Calculated properties

| Crystal | Symmetry | System | Theory | Result |
|---|---|---|---|---|
| ZnHg$_{2}$CdTe$_{4}$ | R3m | - | PET-MAD-S 1.6 (machine-learned potential) | shear modulus (VRH average) 13.90 GPa; Young's modulus (Voigt–Reuss–Hill average) 37.42 GPa; single-crystal elastic constant C11 62.50 GPa; single-crystal elastic constant C12 30.41 GPa; single-crystal elastic constant C13 26.54 GPa; single-crystal elastic constant C33 73.29 GPa |
| MnCo2In3 | P4/mmm | - | MACE-MPA-0 (machine-learned potential) | shear modulus (VRH average) 40.74 GPa; Young's modulus (Voigt–Reuss–Hill average) 108.1 GPa; single-crystal elastic constant C11 126.8 GPa; single-crystal elastic constant C12 87.53 GPa; single-crystal elastic constant C13 94.94 GPa; single-crystal elastic constant C33 131.4 GPa |
| Al$_{3}$In$_{2}$P$_{4}$Sb | Cm | - | PET-MAD-S 1.6 (machine-learned potential) | shear modulus (VRH average) 35.76 GPa; Young's modulus (Voigt–Reuss–Hill average) 91.12 GPa; Poisson's ratio (Hill) 0.274; empirical-model Hv 5.400 GPa; speed of sound (longitudinal, polycrystalline) 5.463 km/s; polycrystalline transverse sound velocity 3.048 km/s |
| YAgO2 | P63/mmc | - | r2SCAN | shear modulus (VRH average) 30.33 GPa; Young's modulus (Voigt–Reuss–Hill average) 83.69 GPa; single-crystal elastic constant C11 179.3 GPa; single-crystal elastic constant C12 62.90 GPa; single-crystal elastic constant C13 78.34 GPa |
| Ca2Sc3GaB4O14 | R3 | - | SevenNet-0 (machine-learned potential) | shear modulus (VRH average) 21.24 GPa; Young's modulus (Voigt–Reuss–Hill average) 58.66 GPa; single-crystal elastic constant C11 135.6 GPa; single-crystal elastic constant C12 65.34 GPa; single-crystal elastic constant C13 58.49 GPa; single-crystal elastic constant C33 107.8 GPa |
| V$_{2}$Li$_{2}$Se$_{3}$S | P3m1 | using the Li$_{2}$Nb$_{2}$Se$_{3}$S cell parameters | PBEsol | shear modulus (VRH average) 41.70 GPa; Young's modulus (Voigt–Reuss–Hill average) 99.27 GPa; single-crystal elastic constant C11 129.1 GPa; single-crystal elastic constant C12 29.99 GPa; single-crystal elastic constant C13 19.40 GPa; single-crystal elastic constant C33 93.24 GPa |
| BaIn2SnO6 | R-3 | on the lattice of SrIn2SnO6 | PBEsol | shear modulus (VRH average) 48.94 GPa; Young's modulus (Voigt–Reuss–Hill average) 129.6 GPa; single-crystal elastic constant C11 241.2 GPa; single-crystal elastic constant C12 104.8 GPa; single-crystal elastic constant C13 74.43 GPa |
| In$_{3}$SrBa$_{2}$Ge$_{3}$H$_{3}$ | R3 | - | MACE-MPA-0 (machine-learned potential) | shear modulus (VRH average) 23.81 GPa; Young's modulus (Voigt–Reuss–Hill average) 58.79 GPa; single-crystal elastic constant C11 78.16 GPa; single-crystal elastic constant C12 28.03 GPa; single-crystal elastic constant C13 20.89 GPa; single-crystal elastic constant C33 47.93 GPa |
| Ca$_{3}$GeSe$_{4}$ | P4/mmm | - | MACE-MPA-0 (machine-learned potential) | shear modulus (VRH average) 32.00 GPa; Young's modulus (Voigt–Reuss–Hill average) 79.27 GPa; single-crystal elastic constant C11 94.29 GPa; single-crystal elastic constant C12 41.53 GPa; single-crystal elastic constant C13 18.72 GPa; single-crystal elastic constant C33 108.5 GPa |
| Fe3Co | Immm | - | MACE-MPA-0 (machine-learned potential) | shear modulus (VRH average) 101.0 GPa; Young's modulus (Voigt–Reuss–Hill average) 261.9 GPa; Poisson's ratio (Hill) 0.297; speed of sound (longitudinal, polycrystalline) 6.615 km/s; polycrystalline transverse sound velocity 3.557 km/s; Debye temperature derived from elastic moduli 519.7 K |
| InCdAsTe | R3m | - | LDA | shear modulus (VRH average) 20.09 GPa; Young's modulus (Voigt–Reuss–Hill average) 53.71 GPa; single-crystal elastic constant C11 84.41 GPa; single-crystal elastic constant C12 39.78 GPa; single-crystal elastic constant C13 37.25 GPa; single-crystal elastic constant C33 96.68 GPa |
| Cd$_{3}$SeTe$_{2}$ | P$\bar{3}$m1 | - | PET-OMAD-S (machine-learned potential) | shear modulus (VRH average) 22.61 GPa; Young's modulus (Voigt–Reuss–Hill average) 59.65 GPa; Poisson's ratio (Hill) 0.319; speed of sound (longitudinal, polycrystalline) 3.411 km/s; polycrystalline transverse sound velocity 1.759 km/s; Debye temperature derived from elastic moduli 199.4 K |